a-TiO₂ with an OH site density of 4.1 sites/nm², reaction O-H* + Mo(MeCp)(CO)2(NO) → O-Mo(CO)2(NO)* + MeCpH (Mo(MeCp)(CO)2(NO) = dicarbonyl(methylcyclopentadienyl)(nitrosyl)molybdenum), supercell area of 1.46 nm²
functional: r2SCAN+rVV10
remark: one patch of a glass that a learned potential made
r(Mo–O) for the bond formed, product structure: 2.01 Å

Si(100)-(2×1) with OH-Si-Si-H dimers, all oriented the same way along the row, reaction O-H* + MoO2Cl2 → O-MoO2Cl* + HCl (first ligand exchange), surface supercell of 1.18 nm²
functional: r2SCAN+rVV10
d_Mo-O (new bond, final state): 1.86 Å

hydroxylated monoclinic HfO₂(1̄11) surface with terminal and bridging OH densities of 2.3 and 2.3 nm⁻², respectively, reaction O-MoCl4* + H2O → O-MoCl3(OH)* + HCl (co-reactant's ligand exchange; following O-H* + MoCl5 → O-MoCl4* + HCl; the grafted Mo is bonded to two O of the surface), surface supercell of 1.31 nm²
functional: r2SCAN+rVV10
d_Mo-O (new bond, final state): 1.90 Å

Cu₂O(100) with 5.6×10¹⁴ cm⁻² bridging OH (copper native oxide model), reaction O-H* + MoCl5 → O-MoCl4* + HCl, supercell area of 1.43 nm²
functional: r2SCAN+rVV10
r(Mo–O) for the bond formed, product structure: 1.85 Å